First-principles data

HfRuIn5 in P4/mmm by PBEsol -> volume 21.1 A^3/atom
Ta2WVO8 in P3m1 by r²SCAN+rVV10 -> volume 11.6 A^3/atom
Sr2ZrTiO6 in P4/mmm by r2SCAN -> volume 13.2 A^3/atom
In3PAsSb in Pm, biaxial ε_∥ = +1%, (001) plane by r2SCAN -> volume 30.1 A^3/atom
Co2V2Se3S3 in Pm by PBEsol -> volume 15.5 A^3/atom
ScPtNiGa in P63mc by r2SCAN -> volume 15.7 A^3/atom
MgTi2Ga in I-4m2 by MACE-MPA-0 (machine-learned potential) -> volume 17.5 A^3/atom
BaPdS3 in P63/mmc by PET-OMat-S (machine-learned potential) -> volume 23.8 A^3/atom